Task: estimate the the Bethe-Salpeter equation (on r²SCAN's bands) result for CsRbCl2 (space group P4/mmm).
Answer: first bright exciton's total oscillator strength 3.68 per nm³, singlet–triplet energy gap ΔE_ST 145.9 meV, oscillator strength f of the lowest-energy bright exciton, maximized over light polarization 5.5 per nm³, Bethe-Salpeter binding energy E_b of the first singlet exciton 0.943 eV, energy separation from S_1 to the first bright excitonic state 0.000 meV and energy of the first non-dark singlet exciton relative to the lowest singlet 0.000 meV